When the O$_{\mathrm{i}}$-Si$_{\mathrm{Zr}}$ complex in m-zirconium dioxide (charge -1, spin 1/2, about C1 symmetry, nucleus: O with 1 Si at 1.63 Å and 1 Zr at 2.26 Å, part of the defect and with the most spin) is calculated with DFT-HSE06 (remark: this charge is never the stable one), the ¹⁷O isotropic hyperfine coupling constant is -93.3 MHz, the anisotropic part b of the ¹⁷O hyperfine interaction (A∥ = a$_{iso}$ + 2b) is -79.2 MHz, the ¹⁷O nuclear quadrupole coupling e²Qq/h is -6.55 MHz, the η is 0.70, the integrated spin magnetization in the atom's Voronoi volume is 0.469 electrons and the net s-electron spin within the atom's projector augmented-wave sphere is 0.014 electrons. When the reaction Ir(EtCp)(cod)(g) + 26/5 N2H4(g) → Ir(s) + 52/5 HCN(g) + 13/2 H2(g) + 23/5 CH4(g) (cod: 1,5-cyclooctadiene) is calculated with rev-vdW-DF2 (remark: this method missed its lab check, putting depositions too far uphill), the reaction energy without zero-point or thermal corrections is 8.14 eV, the Gibbs reaction energy at 200 °C, all gases at 1 bar each is -5.41 eV, the Gibbs reaction energy at 300 °C, all gases at 1 bar each is -7.69 eV and the Gibbs reaction energy at 400 °C, all gases at 1 bar each is -9.99 eV. We ran RPBE on Mn_Ni at the Σ5 (210)[001] STGB of CsCl-type NiAl (Γ = 1/0.73 atoms/nm²) (remark: not checked against measurements) and found that its Rice-Wang change in cleavage work per impurity atom (negative when embrittling), impurity at its minimum-energy site on either cleaved surface is -0.52 eV. We ran DFT-r2SCAN on P$_{\mathrm{Si}}$ in disilicon dinitride oxide in Cmc2$_{1}$, no. 36 (total spin moment of 0 μB in the +1 charge state and 1 μB in the 0 charge state) (remark: one charge is never the lowest (negative U); such energies were too low in their lab check) and found that its optical ionization energy (vertical) for electron detrapping from charge 0 is 3.76 eV and its vertical emission energy for radiative hole capture at charge state 0 is 1.87 eV. When TiO2 in P42/mnm (rutile-type structure, in tension along [001], other stresses relaxed) is calculated with RPBE (remark: the same calculation in r2SCAN missed its lab check; in r2SCAN an instability sets in before the peak), the ideal strength in tension (first peak of the true stress vs. strain curve) is 41.8 GPa. When WOCl$_{2}$I$_{2}$ + HI → WOClI$_{3}$ + HCl (gas-phase protonolysis) is calculated with CCSD(T)//ωB97X-D3(BJ) (remark: the same calculation in ωB97M-V missed its lab check on activation energies; its basis overbinds saddles with such heavy atoms, so the barrier is probably too low), the ΔH‡ (298 K, singlet path, vs. separated reactants) is 35.9 kJ mol⁻¹. We ran DFT-HSE06 on an O vacancy near the interface of SiO2 on relaxed Si0.5Ge0.5(001) (0.0 Å into the amorphous SiO2 from interface 1, at a site bonded to 2 Si) (remark: one site in one model) and found that its net spin magnetic moment in charge state -1 is 1 μB, its smallest Si-Si interatomic distance across the vacant site (charge state -1) is 3.93 Å and its Hirshfeld spin population of the most spin-polarized atom, Si, charge state -1 is 0.53 μB. When the O$_{\mathrm{i}}$-P$_{\mathrm{Ge}}$ complex in zinc-blende SiGe in F$\bar{4}$3m, no. 216 (an ordered alloy, charge 0, spin 1/2, about Cs symmetry, nucleus: P with 1 O at 1.59 Å and 3 Si at 2.31 to 2.32 Å, part of the defect and with the most spin) is calculated with DFT-HSE06 (remark: this charge is never the stable one; probably depends on the cell's size; sensitive to the k-mesh; the isotropic part lacks core polarization), the isotropic hfcc a(³¹P) is 360 MHz and the b(³¹P) (A∥ = a + 2b) is 32.4 MHz. When the reaction Ru(acac)(CO)* → Ru(CO)* + acac* on Al/Ru-terminated RuAl(110) (acac: acetylacetonate) is calculated with rev-vdW-DF2 (remark: this method missed its lab check; the saddle has no imaginary mode on a rigid slab), the forward barrier E$_{a}$,fwd, referenced to the adsorbed reactant is 0.76 eV. We ran RPBE on rescaled rev-vdW-DF2 geometries on subsurface interstitial N under the Si-terminated PtSi(011) surface (axes b < a < c, 1.3 N atoms/nm², most stable site 2.37 to 4.73 Å deep) (remark: the same calculation in rev-vdW-DF2 missed its lab check on pure metals) and found that its absorption energy of N relative to NH$_{3}$(g) − 3/2 H$_{2}$(g) (negative = exothermic) is 2.80 eV. When the Ni(Me-amd)2 + CH$_{3}$CH(CH$_{3}$)OH thermal ALD process for Ni on Ni(111) (doses: 10 Pa for 2 s then 100 Pa for 10 s, with 5 s purges, Me-amd: N,N'-dimethylacetamidinate) is calculated with a mean-field microkinetic model on rev-vdW-DF2 (worse than guessing on published processes) (remark: this model missed its lab check; may miss an oxide, with no Hubbard U; the model has no sink for the precursor's carbon, so any that stays limits growth; no growth of Ni, with solid C favoured; that may be false, as this functional puts deposition too far uphill), the net Ni GPC at 100 °C is 0.00 atoms/nm², the net Ni GPC at 200 °C is 0.00 atoms/nm², the net Ni GPC at 300 °C is 0.00 atoms/nm² and the net Ni GPC at 400 °C is 0.00 atoms/nm². We ran rev-vdW-DF2 on Al(CH$_{3}$)$_{2}$* on Al/Sc-terminated Al$_{3}$Sc(111) precovered with 5.2 I*/nm² (surface cell area 1.16 nm²) (remark: the layer rearranges into a higher form than its reference, and a lower one may exist) and found that its shortest Al(adsorbate)–Al(surface) bond length is 2.66 Å, its minimum bond length from adsorbed-species aluminum to surface scandium is 2.96 Å, its minimum bond length from adsorbed-species carbon to surface scandium is 2.69 Å, its minimum bond length from adsorbed-species hydrogen to surface scandium is 2.28 Å, its d$_{max}$(Al-C) within the adsorbate is 2.00 Å and its d$_{max}$(C-H) within the adsorbate is 1.11 Å. We ran transition-state theory on PBEsol with r2SCAN+rVV10's prefactor on a single Bi atom adsorbed on Al(111) (remark: the same calculation in r2SCAN+rVV10 missed its lab check on barriers) and found that its k$_{hop}$ per path along the easiest direction (T = 25 °C) is 2.5e+09 s⁻¹, its k$_{hop}$ per path along the easiest direction (T = 100 °C) is 8.9e+09 s⁻¹ and its k$_{hop}$ per path along the easiest direction (T = 250 °C) is 3.8e+10 s⁻¹. We ran PBEsol ΔSCF on r2SCAN+rVV10 geometries on an F atom (bonded to C; F-C 1.35 Å; one of 4 alike) of intact adsorbed hexafluorobutadiene on clean (111) surface of rhodium (surface coverage 1.01 nm⁻²) (remark: not checked against measurements) and found that its ΔE$_{B}$(F 1s) + Φ(adsorbate-free surface), relative to gaseous C$_{4}$F$_{6}$ F bonded to C at 1.31 Å is -4.03 eV. When surface reaction Al(CH$_{3}$)BrCl* → AlBrCl* + CH$_{3}$* over Al-terminated D0_23-ZrAl$_{3}$(110) is calculated with r2SCAN+rVV10//rev-vdW-DF2 (remark: the same calculation in rev-vdW-DF2 missed its lab check; the top lies below the separated reactants or products), the forward barrier E$_{a}$,fwd, referenced to the adsorbed reactant is 0.32 eV and the transition-state energy referenced to the vapor-phase reactant is -1.78 eV. We ran harmonic transition-state theory on optB88-vdW//rev-vdW-DF2 on cyclo[CH(SiI$_{3}$)CHCHCHCH]* → cyclo[CH(SiI$_{2}$)CHCHCHCH]* + I* on the Mo/Si-terminated tetragonal MoSi$_{2}$(110) surface (remark: the same calculation in rev-vdW-DF2 missed its lab check on barriers; an earlier saddle may be higher) and found that its log10 of the rate constant of the forward reaction in s⁻¹ at 200 °C is 9.0, its log10 of the rate constant of the forward reaction in s⁻¹ at 300 °C is 9.4, its log10 of the rate constant of the forward reaction in s⁻¹ at 400 °C is 9.8, its log10 of the site-normalized backward rate constant in s⁻¹ at unit coverages, 300 °C is -0.9 and its log10 of the reactive sticking coefficient at 300 °C is 0.0. We ran ωB97M-V//ωB97X-D3(BJ) on gaseous SiCl2(hfac) (name: dichloro(hexafluoroacetylacetonato)silicon) (remark: not checked against measurements) and found that its adiabatic ionisation energy is 7.65 eV. When an O atom (neighbours Ga at 1.82 Å (which has 4 O), Ga at 1.87 Å (5 O), In at 2.19 Å (5 O); 2.65 Å from the defect) at interstitial H (charge -1; as H on metal; nearest metals In at 1.8 Å, Ga at 2.9 Å, Ga at 3.0 Å, Ga at 3.2 Å and Ga at 3.3 Å) in amorphous ternary oxide containing indium and gallium in a mole ratio of 1 to 1 is calculated with LAK ΔSCF on r2SCAN geometries (remark: not checked against measurements; a learned potential made the glass; usually not the lowest form at this charge; without the cell's charged background, about 0.2 eV higher per unit of positive charge), the oxygen 1s core-level binding energy minus its mean value in the film without defects is -0.62 eV. When a Cl atom (bonded to 2 Al of the surface) of reacted TaCl5 (split into Cl4Ta (on Al and N) and Cl (on Al)) on bare AlN(10-10) (coverage 1.08 per nm²) is calculated with PBEsol ΔSCF on r2SCAN+rVV10 geometries (remark: not checked against measurements; other products may be lower), the Cl 2p3/2 chemical shift referenced to gas-phase TaCl$_{5}$, mean of 5 Cl bonded to Ta is -2.34 eV. We ran HSE06 ΔSCF on r2SCAN+rVV10 geometries on a surface Hf atom (bonded to 6 O, and to O of the adsorbate; 1.9 Å below the adsorbate-free surface's top heavy atom) beside intact adsorbed acetic acid on hydroxylated monoclinic ($\bar{1}$11) HfO$_{2}$ with surface densities of 2.3 × 10¹⁴ cm⁻² terminal OH, 2.3 × 10¹⁴ cm⁻² bridging OH and 2.3 × 10¹⁴ cm⁻² H$_{2}$O (surface coverage 0.76 nm⁻²) (remark: its lab check passed, but had no case like this; its calibration, in a metal, may not carry over; at best metastable, as a reacted form is lower; less sure for a transition metal in a compound) and found that its Hf 4f7/2 BE (vs. E$_{vac}$ of the adsorbate-free surface, one-point calibration to experiment) is 21.23 eV. When the Te$_{\mathrm{P}}$-Si$_{\mathrm{Ga}}$ complex in gallium phosphide (charge +1, spin 1/2, about C3v symmetry, nucleus: Te with 3 Ga at 2.64 Å and 1 Si at 2.87 Å, part of the defect, 2.87 Å from the atom with the most spin) is calculated with DFT-HSE06 (remark: this charge is never the stable one; the isotropic part lacks core polarization; in a test radical the isotropic part was over 25% off the all-electron value), the smallest-magnitude eigenvalue of the ¹²⁵Te hyperfine tensor A is -1182 MHz, the intermediate-magnitude principal value of the ¹²⁵Te hyperfine tensor is -1182 MHz and the tellurium-125 hyperfine principal value, largest by magnitude is -1263 MHz. When a Zn atom (bonded to 4 O; 3.48 Å from the defect) at interstitial H (charge -1; as a hydroxyl; nearest metals Zn at 2.6 Å, Zn at 2.6 Å, In at 2.6 Å, In at 2.6 Å and Ga at 2.7 Å) in amorphous oxide with a metal composition of In:Ga:Zn = 5:1:3 is calculated with HSE06 on r2SCAN geometries (remark: such values missed their lab check; a learned potential made the glass; metals trap two of the electrons, and in HSE06 such forms are almost never as stable as charge +1; includes a lasting rearrangement of the glass), the electric quadrupole interaction constant C_Q(⁶⁷Zn) is -9.0 MHz. When the Al$_{2}$O$_{3}$/4H-SiC(0001) interface with one nearby C atom replaced by Si (0.5 Å into 4H-SiC from interface 2, the C face (000$\bar{1}$) against Al$_{2}$O$_{3}$, site bonded to 1 O + 3 Si) is calculated with DFT-HSE06 (remark: one site in one model; a metastable level; involves a charge that breaks a bond of the interface's own; not converged with the cell's size; this method missed its lab check), the ε(0/-1) − E$_{VBM}$, 4H-SiC is 1.91 eV, the E$_{C}$ − E(0/-1) for 4H-SiC is 1.23 eV, the trap energy E$_{T}$ − E$_{V}$ for the 0/-1 transition, with respect to the a-Al$_{2}$O$_{3}$ valence band is 4.36 eV, the E$_{c}$ − E(0/-1), amorphous Al$_{2}$O$_{3}$ is 1.08 eV, the ε(-1/-2) − E$_{VBM}$, 4H-SiC is 1.25 eV and the E$_{C}$ − E(-1/-2) for 4H-SiC is 1.88 eV. When the reaction of gaseous Co(CO)$_{4}$ with 2 SiH$_{3}$CH$_{3}$(g) to give solid CoSi$_{2}$, 4 CO(g), 2 H$_{2}$(g) and 2 CH$_{4}$(g) is calculated with r2SCAN+rVV10//rev-vdW-DF2 (remark: this method missed its lab check, putting depositions too far uphill), the reaction energy without zero-point or thermal corrections is 0.31 eV, the Gibbs reaction energy at 200 °C, all gases at 1 bar each is -2.59 eV, the Gibbs reaction energy at 300 °C, all gases at 1 bar each is -3.16 eV and the Gibbs reaction energy at 400 °C, all gases at 1 bar each is -3.72 eV.